Calculated properties

Within RPBE ΔSCF on r²SCAN+rVV10 geometries, a surface Ta atom (bonded to 5 N, and to N of the adsorbate; 0.1 Å below the adsorbate-free surface's top heavy atom) beside intact adsorbed N2O on distorted form of the adsorbate-free c-TaN(100) surface (coverage 0.65 per nm²) (remark: its lab check passed, but had no case like this; the thin slab distorts; the surface is metastable, as it has a lower form; the slab is probably too thin, so it may be 0.4 eV off; its calibration, in a metal, may not carry over; at best metastable, as a reacted form is lower) is found to have a Ta 4f7/2 binding energy (referenced to the Fermi level, calibrated to one measured line) of 24.12 eV.

Within r²SCAN, Si on Ca's site in CaSi2 (space group R-3m) is found to have a defect relaxation volume (96-site supercell) of -6.7 Å3 and a Bader charge on the Si antisite of 0.08 e.

Within ωB97X-D3(BJ), the transition state of the gas-phase ligand exchange NbCl5 + SiH3N(CH3)2 → Nb(N(CH3)2)Cl4 + SiH3Cl (singlet path) is found to have a length of the forming Si–Cl bond of 2.21 Å and a Mayer bond order between the bond-forming Si and Cl atoms of 0.76.

An O atom (bonded to 2 In and 2 Zn at 1.93 to 2.47 Å) in amorphous 4:2:3 indium-gallium-zinc oxide (defect-free, quenched sample 6) was studied in LAK on r²SCAN geometries (remark: such values missed their lab check; a learned potential made the glass), where its ¹⁷O C_Q equals 4.04 MHz.

Within r²SCAN+rVV10//rev-vdW-DF2, CH₃C(CH₃)CH₃(ads) on TiN(100) with N/Ti termination (remark: the same calculation in rev-vdW-DF2 missed its lab check) is found to have an E_f (vs. CH₄(g), H₂(g)) of 2.39 eV.

one tantalum atom incorporated on the cobalt sublattice of CoSi₂ at 0.7 Å below the silicon-terminated (111) face was studied in rev-vdW-DF2 (remark: this method missed its lab check on pure metals; the thin clean slab is slightly more stable with its upper planes slid), where its substitution energy of Ta for Co relative to solid Ta and ferromagnetic bulk Co equals 1.62 eV and its E_segr from a like site at 3.8 Å depth to this site (negative if exothermic) equals -0.78 eV.

Within rev-vdW-DF2, Al(C₂H₅)₃Br* → Al(C₂H₅)₂Br* + C₂H₅* on Al-terminated Al₃Ti(110) (remark: this method missed its lab check; only an estimate, as no saddle converged; a reactant or product has no intact minimum) is found to have an activation energy from the adsorbed reactant of 0.32 eV.

The reaction O-SiH2(NHtBu)* + H2O → O-SiH2(OH)* + tBuNH2 (co-reactant's ligand exchange; following O-H* + SiH2(NHtBu)2 → O-SiH2(NHtBu)* + tBuNH2; the grafted Si is bonded to one O of the surface) on hydroxylated α-cristobalite SiO₂(101) with 4.9 single silanols per nm² (1.63 nm² cell) was studied in ωB97M-V//r²SCAN+rVV10 with a CCSD(T) cluster correction (remark: r2SCAN+rVV10 missed its lab check on barriers; the saddle covers only part of the step), where its activation barrier from the adsorbed state equals 0.66 eV, its apparent activation energy (TS relative to the separated reactants) equals -0.02 eV, its reverse barrier from the adsorbed products equals 1.09 eV and its effective energy barrier including the desorption step (largest climb from any state to any later state) equals 0.79 eV.

A Cl atom (in a molecule with no bond to the surface; bonded to 2 F) of intact adsorbed ClF3 on (111) surface of iridium with 25% of its fcc hollows occupied by oxygen in a 2×2 superstructure (coverage 0.98 per nm²) was studied in r²SCAN ΔSCF on r²SCAN+rVV10 geometries (remark: not checked against measurements; partly dissociated, with a bond stretched by over 18%; at best metastable, as a reacted form is lower; a charge-transfer final state, so the main line may lie higher), where its XPS chemical shift of Cl 2p3/2 vs. Cl bonded to 3 F in ClF₃(g) (adsorbate-free surface work function added) equals -5.96 eV and its final-state (FS) term of the Cl 2p3/2 CLS (ref. Cl bound to 3 F in ClF₃ gas, adsorbate-free surface WF added) equals -5.42 eV.

Within r²SCAN+rVV10, a shorted capacitor of tetragonal (P4mm) KNbO3 (001) between Ir-ended IrAl(001) electrodes (17 cation planes thick, ending in NbO2, CsCl-type IrAl strained to fit the film, abrupt single-domain model, planes counted from the interface that the polarization points away from) (remark: not checked against measurements; the electrode is strained by up to 6.1%) is found to have a layer-averaged cation Bader charge (cation layer 1) of 2.58 e, a layer-averaged cation Bader charge (cation layer 2) of 0.83 e, a layer-averaged cation Bader charge (cation layer 3) of 2.85 e, a layer-averaged cation Bader charge (cation layer 4) of 0.83 e, a layer-averaged cation Bader charge (cation layer 5) of 2.86 e and a layer-averaged cation Bader charge (cation layer 6) of 0.83 e.

An O atom (bonded to 1 Ga and 2 Zn; to 1 Ga and 3 Zn without the defect; 3.02 Å from the defect) at an O vacancy holding one H (charge +1; as H on metal; the missing O was bonded to 2 Ga and 2 Zn; nearest metals Ga at 1.9 Å, Zn at 2.0 Å, Zn at 2.3 Å, Ga at 2.4 Å and Ga at 3.2 Å) in amorphous GaZnO_x (Ga/Zn = 5/1) was studied in LAK on r²SCAN geometries (remark: such values missed their lab check; a learned potential made the glass), where its ¹⁷O C_Q equals 4.23 MHz.

The initial uptake of HfCl4 after the inhibitor butylphosphonic acid (100 Pa; a layer with a one-molecule gap in each cell wherever it stays) on Ru(0001) (clean) vs. a-HfO₂ (6.7 OH nm⁻²) (precursor at 10 Pa) was studied in transition-state theory on optB88-vdW//r²SCAN+rVV10 (no better than guessing on published processes) (remark: r2SCAN+rVV10 missed its lab check on sticking probabilities; first steps on ideal surfaces, not a film's selectivity; one patch of a glass that a learned potential made; this approach missed its lab check on selectivity; uptake on HfO2 may be too high; uptake on Ru(0001) is rough), where its log10 of the uptake rate ratio of Ru(0001) to HfO₂ at 150 °C equals -22.0 and its log10 of the uptake rate ratio of Ru(0001) to HfO₂ at 250 °C equals -18.5.